Ga2C4As2N2H16S7 (C2/c) was studied in the Bethe-Salpeter equation (on r2SCAN's bands), where its BSE binding energy of the lowest singlet exciton equals 0.832 eV, its energy of the lowest singlet exciton relative to the lowest triplet equals 378.8 meV, its polarization-maximized oscillator strength of the lowest bright excitonic transition equals 0.4 per nm³, its total oscillator strength of the lowest bright exciton equals 0.13 per nm³, its E(first non-dark singlet) − E(S_1) equals 14 meV and its splitting between the lowest singlet and the lowest bright exciton equals 14 meV.

Within the Bethe-Salpeter equation (on r2SCAN's bands), α-strontium germanate (gap: G0W0) is found to have a BSE binding energy of the lowest singlet exciton of 0.848 eV, a splitting between the lowest singlet and the lowest bright exciton of 215 meV, an E(first non-dark singlet) − E(S_1) of 59 meV, a total oscillator strength of the lowest bright exciton of 0.25 per nm³, a polarization-maximized oscillator strength of the lowest bright excitonic transition of 0.8 per nm³ and an energy of the lowest singlet exciton relative to the lowest triplet of 261.3 meV.